DFT results

DFT-r2SCAN run on TiAl3 in I4/mmm, Sc on Al's site, the lowest of the inequivalent sites (remark: not checked against measurements) finished: dissolution energy of Sc with elemental bulk Sc and Al as reference states = 0.55 eV